First-principles data

| formula | space group | case | theory | remark | heat of formation [eV atom⁻¹] | experiment |
|---|---|---|---|---|---|---|
| Sc2SbAsSe6 | Pm | - | PBEsol | - | -0.92 | - |
| Ag4La | No. 139 | - | r²SCAN+D4+SOC | doubtful: it includes the strain energy of another functional's geometry | -0.17 | - |
| ordered Ba0.5Sr0.5Mg2 | No. 44 | - | PET-OMat-S (machine-learned potential) | - | -0.03 | - |
| ordered In0.625Ga0.375Sb | No. 160 | - | HSE06 | - | -0.22 | - |
| AgK4RbSb2 | No. 166 | - | vdW-DF3-opt1 | - | -0.46 | - |
| HgMg5O6 | No. 164 | - | PBEsol | - | -2.30 | - |
| PdPtLa2P2 | No. 187 | - | HSE06 | - | -1.56 | - |
| MgYZn2Al | I-4m2 | - | r²SCAN+SOC | - | -0.36 | - |
| FeRhSi2 | P4/mmm | - | SCAN | doubtful: it includes the strain energy of another functional's geometry | -0.49 | - |
| cubic BaF2 | Fm-3m | started as C2/m | PET-MAD-S 1.6 (machine-learned potential) | - | -4.23 | formation enthalpy -286.9 kcal/mol (single crystal, 298 K) |
| PtIr | No. 129 | - | RPA@PBEsol | doubtful: it includes the strain energy of another functional's geometry | 0.03 | - |
| ZnAg3Sc2Mg2 | No. 115 | - | r2SCAN | - | -0.29 | - |